B1 cadmium(II) telluride, (110) in-plane biaxial strain of -0.75% / MACE-MPA-0 (machine-learned potential) / elastic strain energy: 0.725 meV atom⁻¹ / average in-plane normal stress (+ tensile, − compressive): -0.538 GPa
cubic strontium metasilicate in Pm-3m, cubic, (001) in-plane biaxial strain of -1.5% / GGA-PBEsol / elastic strain energy: 5.510 meV atom⁻¹ / average in-plane normal stress (+ tensile, − compressive): -5.862 GPa
rhombohedral ordered Sn0.4Si0.2Ge0.4 in R3m, rhombohedral, (0001) in-plane biaxial strain of +1.2% / GFN1-xTB (tight binding) / elastic strain energy: 2.154 meV atom⁻¹ / average in-plane normal stress (+ tensile, − compressive): 0.987 GPa
triclinic Ga4AlNP4 in P1, triclinic, (001) in-plane biaxial strain of -1.6% / GFN1-xTB (tight binding) / elastic strain energy: 4.293 meV atom⁻¹ / average in-plane normal stress (+ tensile, − compressive): -2.169 GPa
trigonal TiTa2Si3C6 in P3m1, trigonal, biaxially strained by +3% in the (11-20) plane, cell otherwise fixed / HSEsol / elastic strain energy: 32.62 meV atom⁻¹ / average in-plane normal stress (+ tensile, − compressive): 13.98 GPa
Fe5Si in P-62m, -0.5% biaxial strain in the (0001) plane / GGA-PBEsol / elastic strain energy: 1.026 meV atom⁻¹ / average in-plane normal stress (+ tensile, − compressive): -3.041 GPa
hexagonal Ni3Co in P-6m2, hexagonal, (0001) in-plane biaxial strain of +1.5% / CHGNet 0.3.0 (machine-learned potential) / elastic strain energy: 4.773 meV atom⁻¹ / average in-plane normal stress (+ tensile, − compressive): 4.538 GPa
rhombohedral CdMgSeTe in R3m, rhombohedral, (10-10) in-plane biaxial strain of -1% / GGA-PBEsol / elastic strain energy: 1.262 meV atom⁻¹ / average in-plane normal stress (+ tensile, − compressive): -0.613 GPa
rhombohedral SnBi2SrO6 in R3, rhombohedral, (10-10) in-plane biaxial strain of -2.4% / PET-OMAD-S (machine-learned potential) / elastic strain energy: 7.423 meV atom⁻¹ / average in-plane normal stress (+ tensile, − compressive): -1.083 GPa
trigonal AlIn5N4P2 in P3m1, trigonal, +2% uniaxial strain parallel to [11-20] / PET-OMat-S (machine-learned potential) / elastic strain energy: 1.825 meV atom⁻¹ / σ (uniaxial, tension positive): 1.670 GPa
tetragonal CuNi3Fe2 in P4/mmm, tetragonal, biaxially strained by +1.5% in the (110) plane, cell otherwise fixed / SevenNet-0 (machine-learned potential) / elastic strain energy: 5.306 meV atom⁻¹ / average in-plane normal stress (+ tensile, − compressive): 4.867 GPa
ScHfAu4 in C2/m, +4.5% shear strain between [001] and [010] / PET-OMat-S (machine-learned potential) / elastic strain energy: 10.50 meV atom⁻¹ / τ_shear: 4.011 GPa
orthorhombic Ni3CoSi8 in Cmmm, orthorhombic, biaxially strained by +2.25% in the (010) plane, cell otherwise fixed / GFN1-xTB (tight binding) / elastic strain energy: 10.13 meV atom⁻¹ / average in-plane normal stress (+ tensile, − compressive): 4.397 GPa
Ru2As3P in Pm, +2.4% biaxial strain in the (001) plane, other dimensions held / r²SCAN / elastic strain energy: 22.90 meV atom⁻¹ / average in-plane normal stress (+ tensile, − compressive): 9.038 GPa
hexagonal Ru7Ni in P-6m2, hexagonal, (10-10) in-plane biaxial strain of -1.5% / PET-OMAD-S (machine-learned potential) / elastic strain energy: 11.63 meV atom⁻¹ / average in-plane normal stress (+ tensile, − compressive): -9.800 GPa
tetragonal MoTa7 in I4/mmm, tetragonal, (001) in-plane biaxial strain of +0.5% / PET-OMat-S (machine-learned potential) / elastic strain energy: 0.486 meV atom⁻¹ / average in-plane normal stress (+ tensile, − compressive): 0.849 GPa
Nb2MoIr3Co6 in Pmmm, +1.2% biaxial strain in the (001) plane / r²SCAN (remark: doubtful) / elastic strain energy: 4.539 meV atom⁻¹ / average in-plane normal stress (+ tensile, − compressive): 4.638 GPa
rhombohedral SnZnCl6 in R-3, rhombohedral, (0001) in-plane biaxial strain of +1.5% / GGA-PBEsol / elastic strain energy: 0.957 meV atom⁻¹ / average in-plane normal stress (+ tensile, − compressive): 0.581 GPa
3R graphite (carbon), uniaxial [1-100] strain of +2.4%, laterally clamped / GFN1-xTB (tight binding) / elastic strain energy: 17.18 meV atom⁻¹ / σ (uniaxial, tension positive): 26.22 GPa
monoclinic diniobium pentoxide in C2/m, monoclinic, applied [100]–[010] shear of +2.25% / PET-OMAD-S (machine-learned potential) / elastic strain energy: 0.905 meV atom⁻¹ / τ_shear: 0.718 GPa
tetragonal ordered In0.8Ga0.2N in I-4, tetragonal, (001) in-plane biaxial strain of -1.2% / PET-OMat-S+D3(BJ) (machine-learned potential) / elastic strain energy: 2.109 meV atom⁻¹ / average in-plane normal stress (+ tensile, − compressive): -1.964 GPa
BiNbO4 in C2/c, +0.75% biaxial strain in the (010) plane / r²SCAN / elastic strain energy: 1.166 meV atom⁻¹ / average in-plane normal stress (+ tensile, − compressive): 2.131 GPa
rhombohedral Cu5PtCo in R3m, rhombohedral, (0001) in-plane biaxial strain of +1.2% / SevenNet-l3i5 (machine-learned potential) / elastic strain energy: 3.583 meV atom⁻¹ / average in-plane normal stress (+ tensile, − compressive): 3.724 GPa
triclinic C3H6N8 in P-1, triclinic, (001) in-plane biaxial strain of -1% / r2SCAN+D4 / elastic strain energy: 0.227 meV atom⁻¹ / average in-plane normal stress (+ tensile, − compressive): -0.455 GPa